Computed values

Crystal  Case  Method  Remark  Result
near-interface V_O, a-Al₂O₃ on bixbyite In₂O₃(001)  2.4 Å into the bixbyite In2O3 from interface 1, total charge +1, reaction: H in the O vacancy → the vacancy + H on a nearby anion  HISS  one path at one site in one model; the products have a lower arrangement; not checked against measurements  backward barrier 0.91 eV; reaction energy (negative = exothermic) 1.09 eV
β-Si₃N₄(0001) slab capped with 6.0 NH₂/nm² and 6.0 NH/nm²  etch step (*N)2(*NH)Zr(NH2) + HF(g) → (*N)2(*NH)ZrF + NH3(g) (HF replacing NH2; Zr in place of the reacting Si atom; the site also has a dative bond to *NH), 1.50 nm² cell  r²SCAN+rVV10  this method missed its lab check on barriers; a barrierless path may exist; a higher saddle may lie on the way; the saddle covers only a later part of the step; the saddle covers only part of the step; the saddle may be that of another motion  reverse activation barrier with respect to the adsorbed final state 0.17 eV
missing O atom near the interface of amorphous Al₂O₃ with amorphous In₃GaZn₂O₈  2.1 Å into the amorphous Al2O3 from interface 2, total charge +2, reaction: H in the O vacancy + H on a nearby anion → the vacancy + H2  HSE06  one path at one site in one model; not checked against measurements  backward barrier 0.72 eV
regular silicon-silicon bond near the interface of SiO₂ on Si₀.₇₅Ge₀.₂₅(001) biaxially strained to match silicon  1.6 Å into the Si0.75Ge0.25 from interface 1, total charge +1, reaction: Si-H-Si → Si-Si + H on a nearby anion  HSE06  one path at one site in one model; the products have a lower arrangement; not checked against measurements  backward barrier 0.89 eV; reaction energy (negative = exothermic) 0.56 eV